Calculated properties

| formula | symmetry | method | result |
|---|---|---|---|
| Cs<sub>2</sub>S<sub>2</sub>O<sub>6</sub> | P6<sub>3</sub>mc | r2SCAN | hole mass (in the ab plane) 8.6 m_e; hole mass (along c) 1.5 m_e |
| RaSr<sub>2</sub>MgSi<sub>2</sub>O<sub>8</sub> | P-3m1 | r2SCAN | hole mass (in the ab plane) 4.3 m_e; hole mass (along c) 1.3 m_e |
| BaSrZnSe3 | Pnma | r2SCAN+rVV10 | hole mass (along c) 1.2 m_e; hole mass (along a) 1.2 m_e; hole mass (along b) 1.6 m_e |
| BiTa(P<sub>2</sub>O<sub>7</sub>)<sub>2</sub> | P2<sub>1</sub>/c | r2SCAN | hole mass (along b) 2.6 m_e; hole mass (at 7° from [10−1]) 5.2 m_e; hole mass (at 6° from [101]) 13 m_e |
| Ca<sub>2</sub>VO<sub>4</sub>Cl | Pbcm | r2SCAN | hole mass (along b) 0.76 m_e; hole mass (along c) 26 m_e |
| K<sub>2</sub>Hg<sub>2</sub>IrO<sub>6</sub> | C2/m | r2SCAN | hole mass (at 10° from c) 8.5 m_e; hole mass (at 10° from the normal to the bc plane) 26 m_e |
| NaSrNb<sub>2</sub>O<sub>6</sub>F | I-4m2 | r2SCAN | hole mass (in the ab plane) 0.99 m_e |
| CeTh3S8 | I4/mmm | r2SCAN | hole mass (in the ab plane) 0.71 m_e; hole mass (along c) 0.81 m_e |